DFT results

formula & space group & case & method & remark & result \\
\hline
CuAl2-type NiZr2 & - & -1.6% (001) biaxial strain & MACE-MPA-0 (machine-learned potential) & - & E_strain 5.675 meV/atom; average of the two in-plane principal stresses (tension taken as positive) -3.046 GPa \\
tetragonal TiCaO3 & - & +2% (001) biaxial strain & rigid-ion Morse (force field) & - & E_strain 7.352 meV/atom; average of the two in-plane principal stresses (tension taken as positive) 5.063 GPa \\
ordered PbZr0.5Ti0.5O3 & Amm2 & under biaxial strain of +4.5% in the (001) plane, other dimensions fixed & MACE-MPA-0 (machine-learned potential) & - & E_strain 48.75 meV/atom; average of the two in-plane principal stresses (tension taken as positive) 10.89 GPa \\
ordered AlTa0.5Nb0.5N2O & P1 & uniaxial ε_[100] = -2.4%, ε⊥ = 0 & PET-OMat-S (machine-learned potential) & - & E_strain 3.474 meV/atom; uniaxial stress (+ tensile, − compressive) -2.654 GPa \\
BiY3O4Se2 & Amm2 & +1% (010) biaxial strain & r²SCAN+rVV10 & - & E_strain 1.667 meV/atom; average of the two in-plane principal stresses (tension taken as positive) 1.768 GPa \\
SnGe & P63mc & -1.2% uniaxial strain along [0001] & GFN1-xTB (tight binding) & - & E_strain 1.153 meV/atom; uniaxial stress (+ tensile, − compressive) -1.105 GPa \\
Ti2CaSr2O7 & I4mm & under biaxial strain of +2.25% in the (100) plane, other dimensions fixed & rigid-ion Morse (force field) & - & E_strain 12.14 meV/atom; average of the two in-plane principal stresses (tension taken as positive) 6.362 GPa \\
SnSiO4 & Cmmm & +1.6% biaxial strain in the (001) plane & LDA & - & E_strain 6.469 meV/atom; average of the two in-plane principal stresses (tension taken as positive) 6.380 GPa \\
MnO & R-3m & under biaxial strain of -1.5% in the (0001) plane, other dimensions fixed & PET-OMat-S (machine-learned potential) & doubtful & E_strain 5.409 meV/atom; average of the two in-plane principal stresses (tension taken as positive) -5.269 GPa \\
B2 CoAl & Pm-3m & +1.5% uniaxial strain along [001] & PET-MAD-S 1.6 (machine-learned potential) & - & E_strain 2.050 meV/atom; uniaxial stress (+ tensile, − compressive) 3.882 GPa \\
ordered InP0.5As0.5 & P3m1 & +1% (0001) biaxial strain & LDA & - & E_strain 2.081 meV/atom; average of the two in-plane principal stresses (tension taken as positive) 1.260 GPa \\
Ga2InP3 & Cm & uniaxial ε_[100] = +2.25%, ε⊥ = 0 & GFN1-xTB (tight binding) & - & E_strain 4.475 meV/atom; uniaxial stress (+ tensile, − compressive) 2.667 GPa \\